Calculated properties

YCuC (P6₃/mmc, hexagonal) was studied in r2SCAN, where its net magnetization equals 0.00 μB per atom.